We ran r²SCAN on a zirconium dopant on an iron site (Zr_Fe) in cubic Co2FeSi (No. 225) (1/8 substitution) and found that its density of states within about 0.4 eV of the Fermi level is 0.363 states/eV per atom, its spin polarisation near the Fermi level is -1.68 %, its net spin moment of the cell is 43.87 μB and its largest spin moment on one atom is 3.080 μB. When a tetragonal Rb2TeCl2Br4(101) slab (No. 87) (d_slab = 18.3 Å) is calculated with HSE (remark: doubtful: the cells may differ in a second way, such as a distortion that only some of them made, so their differences needn't come from the stated change), the surface energy is 0.03 J/m2. When monoclinic Sn2GeTeSe3 (No. 8) is calculated with AM05, the calculated band gap is 0.00 eV. When a tetragonal Ba4SbTe2Br(100) slab (No. 139) (d_slab = 10.3 Å) is calculated with SCAN, the calculated band gap is 0.99 eV. When monoclinic SnAu2SbBi2 (No. 8) is calculated with vdW-DF3-opt2, the density of states within about 0.4 eV of the Fermi level is 0.364 states/eV per atom. When a tetragonal WRu2(001) slab (No. 141) (d_slab = 17.6 Å) is calculated with MVS, the density of states within about 0.2 eV of the Fermi level is 0.819 states/eV per atom. We ran MACE-MPA-0+D3(BJ) (machine-learned potential) on triclinic Cd2Hg4Se3S3 (No. 1) and found that its formation energy is -0.34 eV/atom. When a tetragonal Sc5Ag4Zn(110) slab (No. 123) (d_slab = 7.2 Å) is calculated with r²SCAN, the density of states within about 0.2 eV of the Fermi level is 1.036 states/eV per atom. We ran r2SCAN+D3(BJ)-ATM on a neutral Sn interstitial in ZnSnSi2O7 (C2/c) (44-atom cell, from the pure elements) (remark: doubtful: it includes the strain energy of another functional's geometry) and found that its formation energy is 4.73 eV. When a monoclinic Mg2B(010) slab (No. 12) (d_slab = 9.4 Å) is calculated with r2SCAN+rVV10, the work function is 3.86 eV. We ran GGA-PBEsol on a trigonal RuCoCu2Al6(11-20) slab (No. 156) (d_slab = 8.2 Å) and found that its work function is 4.63 eV. When a neutral Te vacancy in Pb7Se5Te2 (C2/m) (42-atom cell, from the pure elements) is calculated with r²SCAN, the formation energy is 2.29 eV.